{"formula": "Sn6GeSi5", "sg": "Pm", "xc": "SCAN", "N(E) within ~0.4 eV of EF [states/eV per atom]": 0.060}
{"formula": "CaSc2MoO6", "sg": "R3", "case": "H substituting for O (4-fold site), 1 in 24", "xc": "HISS", "calculated highest occupied to lowest unoccupied eigenvalue gap [eV]": 2.594, "M_tot per cell [μ_B]": 9, "maximum local spin moment [μ_B]": 1.929}
{"formula": "AlB2-type niobium diboride", "case": "Ru_Nb, 25% Ru doping", "xc": "DFT (LDA)", "N(E) within ~0.4 eV of EF [states/eV per atom]": 0.323}
{"formula": "Ti4Fe5Ga(101) slab", "sg": "P4/mmm", "case": "film 5.7 angstroms in thickness", "xc": "DFT-PBEsol", "N(E) within ~0.2 eV of EF [states/eV per atom]": 0.808, "spin polarisation in the vicinity of the Fermi level [%]": -16.80, "maximum local spin moment [μ_B]": 2.575}
{"formula": "WPd9Zn2", "sg": "P4/mmm", "case": "Pt_Pd (site 2 of 4), sublattice concentration 1/36", "xc": "DFT-PBEsol", "energy of substitution [eV]": -0.05}
{"formula": "Bi2Te2Se", "sg": "P2_1/m", "measured": "Bi2Te2Se (R-3m): band gap 0.29 eV (maximum of Bi2Te3-Bi2Se3 alloy series, near this composition)", "xc": "hybrid DFT (HSE06)", "calculated minimum direct band gap [eV]": 0.917}
{"formula": "Pd2Au3Sn2(110) slab", "sg": "C2/m", "case": "film 9.8 angstroms in thickness", "xc": "hybrid DFT (HSE06)", "work function Φ [eV]": 4.52}
{"formula": "BaMgPt2In", "sg": "I-4m2", "xc": "HISS", "N(E) within ~0.4 eV of EF [states/eV per atom]": 0.389, "polycrystalline shear modulus in the Voigt-Reuss-Hill approximation [GPa]": 23.62, "Hill Young's modulus EH [GPa]": 64.23, "elastic constant C11 [GPa]": 101.7, "elastic constant C12 [GPa]": 51.07, "elastic constant C13 [GPa]": 66.86}
{"formula": "MgMoF5", "sg": "C2/c", "case": "neutral v_F (site 1 of 3), supercell size: 28 atoms", "xc": "hybrid DFT (HSE06)", "remark": "not the ground state; doubtful: the run may have ended in a false, metastable or unconverged electronic or spin state", "calculated widest band gap in the vicinity of the Fermi level [eV]": 1.528, "calculated highest occupied to lowest unoccupied eigenvalue gap [eV]": 1.528, "M_tot per cell [μ_B]": 7}
{"formula": "dinickel germanide", "sg": "P6_3/mmc", "case": "Fe_Ge, sublattice concentration 1/12", "xc": "PBEsol+DMFT", "maximum long-time d-shell magnetic moment in the paramagnetic phase [μ_B]": 2.598, "largest instantaneous d-shell magnetic moment [μ_B]": 2.757}
{"formula": "Mg4LaGa3", "sg": "P4/mmm", "case": "neutral Ga_Mg, supercell size: 32 atoms", "xc": "OFR2", "N(E) within ~0.4 eV of EF [states/eV per atom]": 0.330}
{"formula": "Au2Al(110) slab", "sg": "Fm-3m", "case": "film 17.0 angstroms in thickness", "xc": "HSE03", "remark": "doubtful", "work function Φ [eV]": 4.57}
{"formula": "Ga2Ge2O7", "sg": "P21/c", "case": "(010) surface, 9.7 Å film", "xc": "r2SCAN+D3(BJ)-ATM", "specific surface energy [J/m2]": 1.14}
{"formula": "Au2SnBi", "sg": "Pmmn", "xc": "r2SCAN+SOC", "mean atomic volume [A^3/atom]": 24.3}
{"formula": "NbCrS5", "sg": "P2_1/m", "xc": "r2SCAN+rVV10", "a-axis lattice constant [Å]": 8.685, "lattice parameter b [Å]": 3.392, "lattice parameter c [Å]": 9.888, "density [g cm⁻³]": 3.864, "average nearest-neighbour interatomic distance [Å]": 2.297, "interaxial angle β in the conventional cell [degrees]": 115.8}
{"formula": "NbRh8", "sg": "I4/mmm", "xc": "SevenNet-l3i5 (machine-learned potential)", "E_form [eV/atom]": -0.22}